DFT results

## Ga₂O₉Sr₃Ta in P-3m1, #164, neutral strontium vacancy defect (Vac_{Sr}) (site 1 of 2), 30-atom cell, from the pure elements
MS1 results
remark: doubtful: it includes the strain energy of another functional's geometry
energy of formation: 9.26 eV

## Ir₆NbTi₅ in Immm, #71, neutral iridium vacancy defect (Vac_{Ir}) (next to 5 Ir, 2 Nb and 6 Ti), 24-atom cell, from the pure elements
PBEsol results
energy of formation: 3.04 eV

## Al₂As₄Ga₃P in P1, #1, neutral aluminum-on-arsenic antisite (Al_{As}) (site 4 of 4), 30-atom cell, from the pure elements
PET-OMat-S+D3(BJ) (machine-learned potential) results
energy of formation: 2.54 eV

## BiO₄Te in Cc, #9, neutral tellurium-on-bismuth antisite (Te_{Bi}) (8-fold site), 24-atom cell, from the pure elements
MS0 results
remark: doubtful: it includes the strain energy of another functional's geometry
energy of formation: 2.28 eV

## SrBiNO5 in P1, neutral O vacancy (site 5 of 6), 32-atom cell, from the pure elements
WC results
remark: doubtful: it includes the strain energy of another functional's geometry
energy of formation: 3.73 eV

## BaGe₂Mg₄Si in P4/mmm, #123, neutral germanium self-interstitial (Geᵢ), 32-atom cell, from the pure elements
r²SCAN results
energy of formation: 1.43 eV

## IrNZr₃ in Cmcm, #63, neutral zirconium vacancy defect (Vac_{Zr}) (14-fold site), 30-atom cell, from the pure elements
MS0 results
remark: doubtful: it includes the strain energy of another functional's geometry
energy of formation: 4.30 eV

## Ag₆Ca₅Sr in P2/m, #10, neutral strontium-on-calcium antisite (Sr_{Ca}) (site 3 of 3), 24-atom cell, from the pure elements
PET-MAD-S 1.6 (machine-learned potential) results
energy of formation: 0.17 eV

## C₇Hf₅Ti₂ in C2/m, #12, neutral carbon vacancy defect (Vac_{C}) (site 4 of 4), 42-atom cell, from the pure elements
r²SCAN results
energy of formation: 0.96 eV

## Cu₃Ni in I4/mmm, #139, neutral hydrogen in an interstitial position (Hᵢ), 32-atom cell, Cu-rich
LDA results
remark: doubtful: it includes the strain energy of another functional's geometry
energy of formation: -0.37 eV

## Ga2B3N5 in Cm, neutral N vacancy (site 2 of 5), 30-atom cell, from the pure elements
PET-OMat-S (machine-learned potential) results
energy of formation: 1.88 eV

## CdLuNi₄ in F-43m, #216, neutral nickel-on-cadmium antisite (Ni_{Cd}), 24-atom cell, from the pure elements
SevenNet-l3i5 (machine-learned potential) results
energy of formation: 0.47 eV

## Br₆Rb₂V in Fm-3m, #225, neutral rubidium self-interstitial (Rbᵢ), 36-atom cell, from the pure elements
PET-OMat-S (machine-learned potential) results
energy of formation: -1.91 eV

## Cu3PS4 in P-43m, neutral S-on-Cu antisite, 32-atom cell, from the pure elements
r²SCAN results
energy of formation: 2.40 eV

## Hf3Mo2Pd in Cmmm, neutral Mo-on-Pd antisite, 24-atom cell, from the pure elements
PBEsol results
energy of formation: 1.80 eV

## CdMgSTe in I2₁2₁2₁, #24, neutral sulfur vacancy defect (Vac_{S}), 32-atom cell, from the pure elements
HSE06 results
remark: doubtful: it includes the strain energy of another functional's geometry
energy of formation: 3.33 eV

## Co6ZrSi4 in P-6m2, neutral Co vacancy (12-fold site), 33-atom cell, from the pure elements
r²SCAN results
energy of formation: 1.36 eV

## Ag₅Au₆Ge in Immm, #71, neutral silver vacancy defect (Vac_{Ag}) (site 2 of 3), 36-atom cell, from the pure elements
vdW-DF-C09 results
remark: doubtful: it includes the strain energy of another functional's geometry
energy of formation: 1.19 eV

## Ge₂Si₇Sn in Imm2, #44, neutral silicon-on-germanium antisite (Si_{Ge}) (next to 2 Si and 2 Sn), 50-atom cell, from the pure elements
HSE06 results
remark: doubtful: it includes the strain energy of another functional's geometry
energy of formation: 0.05 eV

## V2ReMoS8 in Pmm2, neutral Mo-on-V antisite (site 1 of 2), 24-atom cell, from the pure elements
TM results
remark: doubtful: it includes the strain energy of another functional's geometry
energy of formation: -0.07 eV

## Au₉LaZn₃ in P-1, #2, neutral gold self-interstitial (Auᵢ), 26-atom cell, from the pure elements
SG4 results
remark: doubtful: it includes the strain energy of another functional's geometry
energy of formation: 1.06 eV

## MoO₈Sr₄V in Cmmm, #65, neutral oxygen vacancy defect (Va_{O}) (next to 1 V), 28-atom cell, from the pure elements
PBEsol results
remark: doubtful
energy of formation: 5.29 eV

## B₄CeNi in I4/mmm, #139, neutral cerium vacancy defect (Vac_{Ce}) (21-fold site), 24-atom cell, from the pure elements
HSE06 results
remark: doubtful: it includes the strain energy of another functional's geometry
energy of formation: 5.44 eV

## PbYb in P4/mmm, #123, neutral lead vacancy defect (Vac_{Pb}), 32-atom cell, Pb-rich
PBEsol results
energy of formation: 1.57 eV